{"formula": "Co impurity at the Σ9 (114)[1-10] symmetric tilt grain boundary in face-centered cubic Ir", "case": "most stable site, solute coverage of 1 atom per 1.25 nm²", "xc": "r²SCAN", "solute-to-nearest-Ir distance for the Co solute [Å]": 2.56, "Co solute charge from Bader analysis [e]": 0.55, "m_Hirshfeld of the Co solute [Bohr magnetons]": 1.83, "volume of the Voronoi polyhedron around the Co solute [Å3]": 13.8}